First-principles data

[DFT (r2SCAN)] GaCu2PtSc4 in #166: shear modulus = 46.9 GPa, Young's modulus = 123 GPa, Poisson ratio = 0.31, density = 6.75 g/cm³, hydrostatic bulk modulus = 106 GPa, universal anisotropy index = 0.70